## NbN in P-6m2, F trapped at a vacancy of Nb, F next to 2 Nb and 4 N, including the vacancy's formation, F taken from HF with release of H2, removed Nb referred to the pure element
DFT-r2SCAN results
remark: not checked against measurements
solution energy (without zero-point energy): 4.18 eV
solution energy (with zero-point energy): 4.15 eV

## nickel monoaluminide in Pm3̄m, #221, K_Al defect
RPBE on r2SCAN geometries results
remark: not checked against measurements
solution energy (against bulk K and bulk Al): 6.05 eV

## interstitial B in amorphous Ti₄₂Si₈N₅₀, relaxed from the largest voids, mean over sites
PBEsol on r2SCAN geometries results
remark: not checked against measurements; a learned potential made the glass
solution energy (against bulk B): -0.01 eV

## divanadium nitride in P3̄1m, #162, Mo_V defect, rich limits set by the pure elements or spontaneous vacancies, ignoring other compounds
optB86b-vdW on r2SCAN geometries results
remark: not checked against measurements
solution energy (V-rich, Mo from bulk Mo): 1.09 eV
solution energy (N-rich, Mo from bulk Mo): -0.55 eV